Formula & Symmetry & Functional & Remark & Mixing enthalpy with respect to Pmma CoNiAs₂ and Pmma CoNiP₂ [meV per atom] \\
\hline
CoNiAsP & Pmm2, #25 & DFT-PBE & doubtful: the cell and its end members may not have kept one structure & 16.18 \\